monoclinic BiInBa2As (No. 11) was studied in r2SCAN+rVV10, where its states at the Fermi level per eV per atom of its element (As 4p) equals 0.24. Within r2SCAN, HfBe2 (P6/mmm) is found to have a bulk modulus of 131 GPa. the Nb-W-Mn compound Nb<sub>3</sub>WMn<sub>4</sub> (Pmmm, no. 47) was studied in r2SCAN, where its electrons per atom (filled shells, Nb 4d) equals 4.3, its band centre from the Fermi level (filled shells, Nb 4d) equals -3.09 eV, its electrons per atom (filled shells, W 5d) equals 4.9, its band centre from the Fermi level (filled shells, W 5d) equals -3.48 eV, its electrons per atom (filled shells, Mn 3d) equals 5.9 and its band centre from the Fermi level (filled shells, Mn 3d) equals -2.28 eV. the Y-Pd-Ga compound YPdGa (P-6m2, no. 187) was studied in r2SCAN, where its resistivity times mean free path along worst axis equals 11.8 ×10⁻¹⁶ Ω m².